Calculated properties

Crystal	Space group	Functional	Remark	Result
monoclinic Na2CdGeSeS3	Cm, #8	vdW-DF3-opt1	-	harmonic mean of the directional hole effective masses 0.908 mₑ; E_mix (ref. Na2CdGeSe4 and Na2CdGeS4, both I-42m) 3.838 meV per atom
K3NaSiCN4	Cm	GGA-PBEsol	doubtful	harmonic mean of the directional hole effective masses 3.884 mₑ
triclinic AgInSnTeSe3	P1, #1	PBEsol+D3(BJ)	-	harmonic mean of the directional hole effective masses 0.212 mₑ
hexagonal RbBeSb	P-6m2, #187	AM05	-	harmonic mean of the directional hole effective masses 0.304 mₑ; GH 22.26 GPa; VRH-averaged elastic modulus E 53.74 GPa; C11 88.62 GPa; C12 22.75 GPa
monoclinic Li2GeSe3	Cc, #9	SCAN+rVV10	-	harmonic mean of the directional hole effective masses 0.593 mₑ
rhombohedral Y2Sc2AlN5	R3m, #160	EV93	-	harmonic mean of the directional hole effective masses 0.430 mₑ
AuNbF6	Fm-3m	SCAN+rVV10	doubtful	harmonic mean of the directional hole effective masses 1.805 mₑ
monoclinic Al5P2AsBi2	C2, #5	r2SCAN meta-GGA	-	harmonic mean of the directional hole effective masses 0.277 mₑ
rhombohedral ordered MgSn0.5Ge0.5O3	R3, #146	GGA-PBEsol	-	harmonic mean of the directional hole effective masses 1.868 mₑ; GH 87.86 GPa; VRH-averaged elastic modulus E 223.2 GPa; highest zone-center phonon frequency of the computed cell 649.9 cm⁻¹; E_mix (ref. MgGeO3 and MgSnO3, both R-3) 11.15 meV per atom; Poisson's ratio (Hill) 0.270
kesterite Cu2CdGeS4	-	r²SCAN+rVV10	-	harmonic mean of the directional hole effective masses 0.353 mₑ
tetragonal BaRa2PbF8	P4/mmm, #123	SCAN	-	harmonic mean of the directional hole effective masses 3.858 mₑ
trigonal CsKPH	P3m1, #156	BEEF-vdW	doubtful	harmonic mean of the directional hole effective masses 1.871 mₑ
rhombohedral ordered PbHf0.5Zr0.5O3	R3, #146	mBEEF	doubtful: it relaxed to a cell whose proportions differ from the given one's by over 8%	harmonic mean of the directional hole effective masses 0.735 mₑ; E_mix (ref. PbHfO3 and PbZrO3, both R-3) 0.381 meV per atom
orthorhombic Ga3AlBAs5	Imm2, #44	GGA-PBEsol	-	harmonic mean of the directional hole effective masses 0.130 mₑ; GH 47.92 GPa; VRH-averaged elastic modulus E 119.5 GPa; Poisson's ratio (Hill) 0.247; hardness (Vickers, empirical estimate) 7.236 GPa
orthorhombic CaSn2Te3	Immm, #71	DFT-LDA	doubtful	harmonic mean of the directional hole effective masses 0.096 mₑ
tetragonal Na2N3Br	P4/mbm, #127	GGA-PBEsol	doubtful	harmonic mean of the directional hole effective masses 1.308 mₑ
trigonal Ga3Al3Sb4As2	P3m1, #156	GGA-PBEsol	doubtful: the gap is so narrow that the bands may be inverted	harmonic mean of the directional hole effective masses 0.101 mₑ
monoclinic K2HSCl	P21/m, #11	DFT-LDA	-	harmonic mean of the directional hole effective masses 1.549 mₑ
rhombohedral Ba3Y4O9	R-3, #148	DFT-LDA	-	harmonic mean of the directional hole effective masses 1.159 mₑ
rhombohedral Ga2AlB2P5	R3m, #160	GGA-PBEsol	-	harmonic mean of the directional hole effective masses 0.309 mₑ; GH 65.72 GPa; VRH-averaged elastic modulus E 162.9 GPa; C11 189.2 GPa; C12 53.66 GPa
Ba2Y2O5	C2/m	BEEF-vdW	-	harmonic mean of the directional hole effective masses 1.471 mₑ; GH 39.01 GPa; VRH-averaged elastic modulus E 102.9 GPa; Poisson's ratio (Hill) 0.319; vL (polycrystal) 5.168 km s⁻¹
SrPdF6	Fm-3m	HLE17	doubtful	harmonic mean of the directional hole effective masses 7.264 mₑ
rhombohedral ZnSiSe3	R-3, #148	GGA-PBEsol	-	harmonic mean of the directional hole effective masses 0.333 mₑ; GH 18.20 GPa; VRH-averaged elastic modulus E 47.14 GPa; C11 151.0 GPa; C12 58.29 GPa
monoclinic AgVF6	C2/m, #12	WC	doubtful	harmonic mean of the directional hole effective masses 1.554 mₑ
hexagonal LiSrSb	P-6m2, #187	GGA-PBEsol	-	harmonic mean of the directional hole effective masses 0.398 mₑ; GH 24.16 GPa; VRH-averaged elastic modulus E 58.70 GPa; C11 80.29 GPa; C12 19.69 GPa
orthorhombic BaSrCdBr6	Imm2, #44	vdW-DF2	doubtful	harmonic mean of the directional hole effective masses 1.076 mₑ
tetragonal ordered Ba0.5Sr0.5MoO4	I-4m2, #119	GGA-PBEsol	doubtful	harmonic mean of the directional hole effective masses 2.433 mₑ
orthorhombic ordered Mo0.5W0.5O3	Cmm2, #35	AM05	doubtful	harmonic mean of the directional hole effective masses 1.685 mₑ
Pb4MgSe5	R-3m	GGA-PBEsol	-	harmonic mean of the directional hole effective masses 0.140 mₑ
orthorhombic K2LiBi	Cmcm, #63	HISS	-	harmonic mean of the directional hole effective masses 1.302 mₑ; GH 8.34 GPa; VRH-averaged elastic modulus E 20.86 GPa; highest zone-center phonon frequency of the computed cell 430.5 cm⁻¹; Poisson's ratio (Hill) 0.250; vL (polycrystal) 2.777 km s⁻¹
rhombohedral ordered Ga0.25Al0.75As0.75Sb0.25	R3m, #160	r²SCAN-L	-	harmonic mean of the directional hole effective masses 0.204 mₑ
RbScTeSe	P1	DFT-LDA	-	harmonic mean of the directional hole effective masses 0.336 mₑ